## CuScO2(10-10)/CuRhO2(01-12) interface
r²SCAN+rVV10 with HSE06 band edges results
valence band offset of CuScO2 with respect to CuRhO2: 0.382 eV
conduction band offset of CuScO2 with respect to CuRhO2: 1.74 eV

## Bi2In4S9(100)/cubic ZnS(110) interface
r²SCAN+rVV10 with HSE06 band edges results
valence band offset of Bi2In4S9 with respect to ZnS: -1.25 eV
conduction band offset of Bi2In4S9 with respect to ZnS: -2.35 eV

## P63/mmc MoTe2(0001) on C2/m MnPS3(001)
r²SCAN+rVV10 with HSE06 band edges results
valence band offset of MoTe2 with respect to MnPS3: 1.73 eV
conduction band offset of MoTe2 with respect to MnPS3: -0.0485 eV

## CaP(10-10)/BaSrTi2O6(100) [perovskite (110)] interface
r²SCAN+rVV10 with HSE06 band edges results
valence band offset of CaP with respect to BaSrTi2O6: 2.34 eV
conduction band offset of CaP with respect to BaSrTi2O6: 0.0644 eV

## Ca2Si(001)/La2SiO5(10-1) interface
r²SCAN+rVV10 with HSE06 band edges results
valence band offset of Ca2Si with respect to La2SiO5: 4.31 eV
conduction band offset of Ca2Si with respect to La2SiO5: -1.25 eV

## YInO3(10-10)/YCuO2(11-22) interface
r²SCAN+rVV10 with HSE06 band edges results
valence band offset of YInO3 with respect to YCuO2: -1.77 eV
conduction band offset of YInO3 with respect to YCuO2: -2.13 eV

## BaTe(100)/SiO2(001) (P4_12_12) interface
r²SCAN+rVV10 with HSE06 band edges results
valence band offset of BaTe with respect to SiO2: 4.05 eV
conduction band offset of BaTe with respect to SiO2: -1.47 eV

## Pnnm OsP2(101) on F-43m InP(100)
r²SCAN+rVV10 with HSE06 band edges results
valence band offset of OsP2 with respect to InP: 0.294 eV
conduction band offset of OsP2 with respect to InP: 0.289 eV